Computed values

Q: What does r2SCAN+D3(BJ) give for orthorhombic ordered Si0.5Ge0.5S2 (Pccm, orthorhombic) (1 + 1 superlattice)?
A: The volumetric mass density is 2.526 g/cm3, the average nearest-neighbor distance ⟨d_NN⟩ is 2.179 Å, the lattice constant a is 5.707 Å, the b is 9.280 Å, the c-axis length is 5.682 Å and the average distance between Si and its 4 nearest neighbours is 2.144 Å.

Q: What does PET-MAD-S 1.6 (machine-learned potential) give for orthorhombic intermetallic Ag5CuIn2 (Pmm2, orthorhombic)?
A: The arithmetic mean of the Voigt and Reuss shear moduli is 26.94 GPa, the Young's modulus (Voigt–Reuss–Hill average) is 72.88 GPa and the maximum zone-centre phonon frequency ω_max of the modelled cell is 165.9 cm⁻¹.

Q: What does PBE0@PBE give for a sheet of Sb2Se3 (two layers, parallel, Se over a deeper Se) (remark: doubtful: the step to a band edge, which was taken from another method's bands, may not hold here)?
A: The ionization potential is 5.4 eV.

Q: What does PET-MAD-S 1.6 (machine-learned potential) give for rhombohedral yttrium scandium indium nitride Y2ScInN4 (R-3m, rhombohedral) (2 + 2 superlattice)?
A: The formation energy is -1.5 eV/atom.